Computed values

When an O interstitial defect (O(i)) in Al2Ca (Fd-3m, #227) is calculated with PBEsol (remark: not checked against measurements), the formation energy relative to the most stable O site in the extreme Al-rich limit, where a native defect has zero formation energy is 0.00 eV, the formation energy relative to the most stable O site in the extreme Ca-rich limit, where a native defect has zero formation energy is 0.00 eV and the defect formation energy relative to the lowest-energy O site, with chemical potentials halfway between their extremes is 0.00 eV.
We ran rev-vdW-DF2 with spin-orbit coupling on a rhombohedral-stacked WSe2 bilayer in the AbA BcB configuration (anions in capital letters, lowest plane first, gate-doped equally from both sides, carrier distribution at 300 K, atoms not allowed to move, steps give the vacuum over the slab relative to that under it, both extrapolated to the plane equidistant from the topmost and bottommost atoms) (remark: the same calculation in r2SCAN+rVV10 missed its lab check) and found that its potential step at a p-type carrier density of 3×10¹³ cm⁻² is -15.1 mV, its potential step at a p-type carrier density of 1×10¹³ cm⁻² is -24.4 mV, its potential step at a p-type carrier density of 0.3×10¹³ cm⁻² is -38.4 mV, its potential step ΔV at zero doping is -53.0 mV, its electrostatic potential difference across the stack at an electron concentration of 0.3×10¹³ cm⁻² is -48.2 mV and its electrostatic potential difference across the stack at an electron concentration of 1×10¹³ cm⁻² is -38.6 mV.
We ran PBEsol on the anatase polymorph of TiO2 with 1 Bi and 1 Ta incorporated substitutionally at Ti sites for every 8 formula units (most stable ordering identified (P1), optimized at zero stress, undistorted anatase axes labeled so that a ≤ b, single-domain state at 0 K and fixed strain) (remark: the same calculation in r2SCAN+rVV10 missed its lab check; the cell is polar, so this may be a frozen ferroelectric's response) and found that its isotropic average of the static dielectric tensor is 44.6, its zero-frequency relative permittivity along a is 55.5, its static relative permittivity along the b axis is 49.6 and its total (ionic + electronic) dielectric constant in the c direction is 28.9.
When a N interstitial defect (N(i)) in indium gallium zinc oxide (P2/m, #10) (chemically ordered cations, lowest-energy relaxed structure in each charge state) is calculated with HSE06 (remark: the supercell may bias an open shell's anisotropy; not checked against measurements), the lowest principal elastic dipole moment at charge 0 (positive sign: defect expands the lattice) is 8.2 eV, the intermediate principal elastic dipole component, charge 0 (sign convention: positive = expansive) is 8.7 eV and the largest principal value of the elastic dipole tensor in charge state 0 (positive for lattice expansion) is 20.1 eV.
We ran r2SCAN+rVV10 on a capacitor at V = 0 (film: wurtzite Al0.67Sc0.33N (0001), both electrodes: TiN (111) with Ti termination) (8 cation planes thick, ordered alloy with zigzag chains of the rarer cation, at +1% biaxial strain, rock-salt TiN strained to fit the film, abrupt single-domain model) (remark: not checked against measurements) and found that its electrode ε2 (lower principal value, matched to film, tensile +) is -4.7 % and its major principal strain imposed on the electrode to fit the film (positive in tension) is -4.2 %.
We ran r2SCAN ΔSCF on r2SCAN+rVV10 geometries on a Ru atom (in a molecule with no bond to the surface; bonded to 10 C) of intact adsorbed RuCp2 on amorphous SiO2 with 4.1 OH per nm² (coverage 0.69 per nm²) (remark: not checked against measurements; one small patch, and a learned potential made the glass; the surface is metastable, as it has a lower form; less sure for a transition metal in a compound) and found that its core-level Ru 3d5/2 binding-energy shift (relative to Ru bonded to 10 C in gaseous RuCp2) is 0.27 eV, its initial-state part of the Ru 3d5/2 shift (relative to Ru bonded to 10 C in gaseous RuCp2) is 0.99 eV and its final-state (screening) part of the Ru 3d5/2 shift (relative to Ru bonded to 10 C in gaseous RuCp2) is -0.72 eV.
We ran ωB97M-V/SMD//B3LYP-D4 on Si–Cl bond rupture by F⁻(aq) in the post-halogen-etch silicon model cluster Si(SiH3)3–Cl (6 additional explicit water molecules, 1 M etchant, associative mechanism) (remark: this method missed its lab check) and found that its reactant complex (RC) electronic energy relative to infinitely separated reactants is -40.5 kJ/mol, its electronic energy change on forming the intermediate adduct from the isolated reactants is -80.5 kJ/mol and its electronic energy change from the isolated reactants to the product complex is -96.6 kJ/mol.
We ran HSE06-D3(BJ)//r2SCAN+rVV10 on the etch step (*Si)2(*SiH)SiH + NF2(g) → (*Si)2(*SiH)Si• + NHF2(g) (NF2• taking H) on Si(100)(2×1) with two H atoms per dimer (one on each Si) (simulation cell of 1.18 nm²) (remark: its k-points omit Γ, so the gap may be too wide) and found that its lowest unoccupied energy level of the slab relative to vacuum after the reaction step and removal of any gaseous product is -3.81 eV.
We ran r²SCAN on an O atom (bonded to 1 In and 2 Ga; 3.12 Å from the defect) at an O vacancy (charge +2; the missing O was bonded to 2 In and 2 Zn; nearest metals In at 2.0 Å, In at 2.2 Å, Zn at 2.7 Å, Zn at 3.2 Å and Zn at 3.7 Å) in amorphous InGaZnO_x (In/Ga/Zn molar ratio 1/3/2) (remark: such values missed their lab check; a learned potential made the glass) and found that its ¹⁷O quadrupole coupling C_Q (eQV_zz/h) is 4.69 MHz and its quadrupole asymmetry parameter η is 0.57.
We ran r²SCAN on o-Hf0.5Zr0.5O2 (Pca2₁, polar) ((001) layer under equibiaxial strain of -1%, one Hf16Zr16O64 special quasi-random cell, domain-wall-free switching through Pbcm with oxygen displaced across the cation layers) (remark: the same calculation in r2SCAN+rVV10 missed its lab check; real films switch at far lower fields) and found that its intrinsic coercive field for forward switching, from the steepest slope of the energy path is 16.6 MV/cm and its intrinsic Ec from the steepest slope of the path (backward) is 16.7 MV/cm.
When the reaction [C6H3N3]H* + RuO4 → [C6H3N3]ORuO2(OH)* at a full inhibitor layer of benzotriazole (bound by benzotriazole + NH2* → C6H4N3* + NH3; 3.4 per nm²), less one molecule per cell, on a-Si3N4 with 4.3 NH2/nm² and 4.3 NH/nm² (A = 1.16 nm² per cell) is calculated with r2SCAN+rVV10 (remark: one patch of a glass that a learned potential made; the slab has a lower form), the reacting H···O separation at the transition state is 1.56 Å, the reacting C···O separation at the transition state is 1.76 Å and the reacting C···H separation at the transition state is 1.16 Å.
We ran r2SCAN with semicore states on an O atom (bonded to 3 In and 1 Zn at 1.99 to 2.24 Å) in amorphous InGaZnO_x (In/Ga/Zn molar ratio 3/1/2) (pristine, quenched model 3) (remark: such values missed their lab check; a learned potential made the glass) and found that its ¹⁷O quadrupole coupling C_Q (eQV_zz/h) is 2.52 MHz.
When the reaction Ru(C6H6)(chd) → C12H13Ru* + H* (by C-H scission; Ru(C6H6)(chd) = (benzene)(1,3-cyclohexadiene)ruthenium) on clean Mo(110) surface (1.12 nm² supercell, gas pressure 10 Pa) is calculated with transition-state theory on optB88-vdW//r2SCAN+rVV10 (remark: r2SCAN+rVV10 missed its lab check on sticking probabilities; crowded by its periodic images; the adsorbed molecule has a nearly broken bond), the activation energy of the reaction from the adsorbed state, from the local Arrhenius slope at 250 °C is 1.48 eV and the log10 of the first-order rate constant for reaction of the adsorbed species, in s⁻¹, at 250 °C is -1.3.
We ran r2SCAN with spin–orbit coupling + a Boltzmann size-effect model on iridium (no grain boundaries, completely diffuse surface scattering, orientation average) (remark: not checked against measurements) and found that its resistivity of a 5 nm wide square wire at 295 K is 13.0 μΩ cm, its resistivity of a 10 nm wide square wire at 295 K is 9.05 μΩ cm, its resistivity of a 20 nm wide square wire at 295 K is 7.10 μΩ cm and its resistivity of a 50 nm wide square wire at 295 K is 5.99 μΩ cm.
When adsorbed BF3 on clean anatase-TiO2(101) (intact molecule, surface coverage 0.86 nm^-2) is calculated with r2SCAN+rVV10, the deformation energy of the substrate is 0.56 eV, the adsorbate deformation energy is 1.99 eV, the interaction energy between the deformed adsorbate and the deformed surface is -3.71 eV, the adsorption energy contribution from nonlocal vdW correlation is -0.20 eV, the adsorption-induced change in zero-point energy is 0.02 eV and the maximum adsorbate vibrational wavenumber (harmonic approximation) is 1295 cm-1.
When an isolated K atom on suspended single-layer h-BN containing a hexavacancy whose 6 edge atoms are each passivated by one H is calculated with HSE06+rVV10 on r2SCAN+rVV10 geometries (remark: the same calculation in r2SCAN+rVV10 missed its lab check), the binding energy at the global-minimum site with respect to the free atom, positive if bound is 0.20 eV, the energy at the penetration transition state, referenced to the free atom is 1.64 eV, the energy of the lowest-energy site referenced to the adatom on the pristine sheet is 0.00 eV and the energy of the penetration transition state referenced to the adatom on the pristine sheet is 1.83 eV.